Compound & System & Theory & Remark & E$_{bind}$ of F (isolated-atom reference, positive = stable against loss of the atom), same charge +1 with and without the atom [eV] \\
\hline
near-interfacial V_O defect with one F atom added, a-SiO$_2$ on a-InGaZnO$_4$ & 0.7 Å into the a-InGaZnO$_4$ from interface 2 & r2SCAN meta-GGA & one site in one model; not checked against measurements & 7.31 \\